Formula	Space group	Theory	Minimum optical phonon frequency ω$_{min}$ at the Γ point (imaginary modes negative) [cm⁻¹]
NbVO4	Pmn21	r²SCAN	34.45